Simulation summary

r2SCAN predicts that NdMnGe in P4/nmm (remark: 4f moments left out) has a net spin moment of 0.0 μ_B/atom.

r²SCAN+rVV10 predicts that Cs3SiF7 in P4/mbm has a net spin moment of 0.0 μ_B/atom.

r²SCAN+rVV10 predicts that PdNiP4 in P2/c has a net spin moment of 0.0 μ_B/atom.

r2SCAN predicts that Sn16Co16MoNb15 in I-43m has a net spin moment of 0.0 μ_B/atom.

r2SCAN predicts that Nb4Ba2O7 in I4/mmm (remark: the magnetic order is undecided) has a net spin moment of 0.0 μ_B/atom.

r²SCAN+rVV10 gives cesium silver antimony bromide double perovskite in Fm-3m a net spin moment of 0.0 μ_B/atom.

r²SCAN+U+rVV10 predicts that Mo3MgF20 in P-3 has a net spin moment of 0.0 μ_B/atom.

r²SCAN+rVV10 gives GeS2 (germanium(IV) sulfide) in R-3m a net spin moment of 0.0 μ_B/atom.

r2SCAN predicts that RuBaO4 in Pna2_1 has a net spin moment of 0.0 μ_B/atom.

HSE06+D3 gives MgCsAs in P4/nmm a net spin moment of 0.0 μ_B/atom.

r2SCAN gives Pt2Ni2As5 in P-6m2 a net spin moment of 0.0 μ_B/atom.

r2SCAN predicts that Co6Ga2N in I4/mmm has a net spin moment of 0.0 μ_B/atom.

r2SCAN predicts that CrLa6O12 in R-3 has a net spin moment of 0.0 μ_B/atom.

r2SCAN gives PdScLu in I4_122 a net spin moment of 0.0 μ_B/atom.

r2SCAN gives BaAg2SiSe3S in Cm a net spin moment of 0.0 μ_B/atom.

r2SCAN gives Ba23PbB8O24P8 in P3m1 a net spin moment of 0.0 μ_B/atom.